Calculated properties

When the CGaZr2(11-20) surface (space group R3m, #160) (6.6-Å-thick slab) is calculated with HSE (remark: doubtful: it includes the strain energy of another functional's geometry), the surface energy is 2.01 J/m2.
When the ordered PbSe0.75Te0.25(1 1 0) surface (space group P4/mmm, #123) (15.5-Å-thick slab) is calculated with vdW-DF3-opt2 (remark: doubtful: it includes the strain energy of another functional's geometry), the surface energy is 0.34 J/m2.
We ran HSE on the SnZr2(11-20) surface (space group P63/mmc, #194) (10.0-Å-thick slab) (remark: doubtful: it includes the strain energy of another functional's geometry) and found that its surface energy is 1.46 J/m2.
When the PtY5Zn4(1 1 0) surface (space group P4/mmm, #123) (10.0-Å-thick slab) is calculated with PET-OMAD-S (machine-learned potential), the surface energy is 1.03 J/m2.